Calculated properties

CH₃OH* → CH₃* + OH* on Al-terminated Al₃Ti(110) was studied in rev-vdW-DF2 (remark: this method missed its lab check), where its activation barrier from the adsorbed reactant equals 1.13 eV and its energy of the transition state relative to the gas-phase reactant equals 0.44 eV.
splitting of SiH₃OC(CH₃)(CHC(CH₃)(O))* on Rh(211) into co-product adsorbates acetylacetonate (acac*) and SiH₃* (acac: acetylacetonate) was studied in RPBE//rev-vdW-DF2 (remark: a lower, chelated state may have been missed; the path may rise further; it probably has a faster way to split; only an estimate, as no saddle converged; further bonds break past the saddle), where its activation barrier from the adsorbed reactant equals 0.19 eV.
Within r2SCAN+rVV10//rev-vdW-DF2, the surface reaction CH₃CHCH_ads → CH₃CCH_ads + H_ads on RhAl(110), Al/Rh termination (remark: the same calculation in rev-vdW-DF2 missed its lab check) is found to have an activation barrier from the adsorbed reactant of 0.66 eV.
*MoCl₄ → *MoCl₃ + *Cl on Mo(110) predosed with boron to 23.2 atoms nm⁻² (1.12 nm² of surface per periodic cell) was studied in optB88-vdW//rev-vdW-DF2 (remark: the same calculation in rev-vdW-DF2 missed its lab check on clean surfaces' barriers; an adsorbed state may be short-lived; the barrier may be too low, as DFT didn't follow the whole path), where its activation barrier from the adsorbed reactant equals 0.77 eV.
Within optB88-vdW//rev-vdW-DF2, CH₃F(ads) → CH₃(ads) + F(ads) on hexagonal MoSi₂(101̄1) (Si termination) (remark: the same calculation in rev-vdW-DF2 missed its lab check) is found to have an activation barrier from the adsorbed reactant of 0.71 eV and an energy of the transition state relative to the gas-phase reactant of 0.42 eV.
Within RPBE//rev-vdW-DF2, the step with initial state cyclo[C(C(CH₂)(CH₃))CHCHC(CH₂)CHCH]* and final state cyclo[C(C(CH)(CH₃))CHCHC(CH₂)CHCH]* + H* on Ru (0001) is found to have an activation barrier from the adsorbed reactant of 0.48 eV.
SiHN(CH₃)₂(ads) → SiN(CH₃)₂(ads) + H(ads) on Si-terminated tetragonal WSi₂(112) was studied in RPBE//rev-vdW-DF2 (remark: the surface itself rearranges; the barrier may be too low, as DFT didn't follow the whole path), where its activation barrier from the adsorbed reactant equals 0.68 eV.
Ta–F bond scission of TaF* to Ta* + F* over the Al termination of Al₃Ta(110) was studied in r2SCAN+rVV10//rev-vdW-DF2 (remark: the same calculation in rev-vdW-DF2 missed its lab check), where its activation barrier from the adsorbed reactant equals 1.20 eV.